Simulation summary

Zr$_8$La in I4/mmm, (001) face, t$_{film}$ = 9.0 Å by r2SCAN => surface energy 1.36 J/m²
YRhNiB2C in I-4m2, (100) surface, 7.2 Å film by MACE-MPA-0 (machine-learned potential) => surface energy 1.87 J/m²
Al$_4$GaFe$_7$ in P$\bar{3}$m1, (10$\bar{1}$0) face, t$_{film}$ = 3.5 Å by r2SCAN (remark: doubtful: it includes the strain energy of another functional's geometry) => surface energy 2.20 J/m²
Ba$_5$P$_4$ in Cmce, (001) face, t$_{film}$ = 12.5 Å by HSE06 => surface energy 0.40 J/m²
ZrAl$_2$PbO$_6$ in P$\bar{3}$m1, (11$\bar{2}$0) face, t$_{film}$ = 6.9 Å by r2SCAN => surface energy 0.52 J/m²
RhScAs in Pnma, (001) face, t$_{film}$ = 15.0 Å by SG4 (remark: doubtful: it includes the strain energy of another functional's geometry) => surface energy 1.94 J/m²
GaRhZr in P$\bar{6}$2m, (10$\bar{1}$0) face, t$_{film}$ = 12.5 Å by HSE12s (remark: doubtful: it includes the strain energy of another functional's geometry) => surface energy 2.12 J/m²
Y$_2$Be$_2$SiO$_7$ in P$\bar{4}$2$_1$m, (100) face, t$_{film}$ = 10.9 Å by SevenNet-0 (machine-learned potential) => surface energy 1.14 J/m²
Bi$_2$SnBa$_2$ in Immm, (001) face, t$_{film}$ = 10.2 Å by SevenNet-0 (machine-learned potential) => surface energy 0.36 J/m²
strontium sulphite (SrSO$_3$) in P2$_1$/m, (010) face, t$_{film}$ = 7.9 Å by MACE-MPA-0+D3(BJ) (machine-learned potential) => surface energy 0.75 J/m²
Ir$_3$VTi$_2$ in P4/mmm, (110) face, t$_{film}$ = 8.0 Å by r2SCAN => surface energy 2.60 J/m²
ZnPdSrGe$_2$ in I$\bar{4}$m2, (100) face, t$_{film}$ = 6.4 Å by HSE06 (remark: doubtful: it includes the strain energy of another functional's geometry) => surface energy 0.99 J/m²
cadmium(II) selenide (CdSe) in P4$_2$/mnm, (001) face, t$_{film}$ = 8.6 Å by HSE06 => surface energy 0.33 J/m²
RhIrFeSc in F$\bar{4}$3m, (110) face, t$_{film}$ = 4.4 Å by r2SCAN (remark: doubtful) => surface energy 1.72 J/m²
Tl$_2$PdF$_6$ in Fm$\bar{3}$m, (110) face, t$_{film}$ = 6.0 Å by HSE03 (remark: doubtful: it includes the strain energy of another functional's geometry) => surface energy 0.09 J/m²
AlAu$_2$Ca in Pnma, (100) face, t$_{film}$ = 7.5 Å by r2SCAN => surface energy 1.20 J/m²
HfGeTe in P4/nmm, (100) face, t$_{film}$ = 7.7 Å by SevenNet-l3i5 (machine-learned potential) => surface energy 0.96 J/m²
Zn$_3$HgBe$_2$S$_6$ in C2, (100) face, t$_{film}$ = 5.6 Å by LDA (remark: doubtful: it includes the strain energy of another functional's geometry) => surface energy 0.84 J/m²
lead(IV) oxide (PbO$_2$) in C2/m, (110) face, t$_{film}$ = 8.8 Å by r2SCAN => surface energy 1.13 J/m²
FeSrB in P4/nmm, (100) face, t$_{film}$ = 3.7 Å by HSE06 (remark: doubtful: it includes the strain energy of another functional's geometry) => surface energy 1.22 J/m²
La2AsSb in P4/mmm, (110) surface, 9.4 Å film by r2SCAN => surface energy 0.55 J/m²
MoZrN in P4/nmm, (110) face, t$_{film}$ = 9.0 Å by HSE06 (remark: doubtful: it includes the strain energy of another functional's geometry) => surface energy 2.12 J/m²
NbVO$_4$ in C2/c, (010) face, t$_{film}$ = 10.0 Å by r2SCAN (remark: doubtful: the cell isn't fully relaxed) => surface energy 0.32 J/m²
UIr2Ge2 in P4/nmm, (100) surface, 4.1 Å film by LDA (remark: not the ground state) => surface energy 1.43 J/m²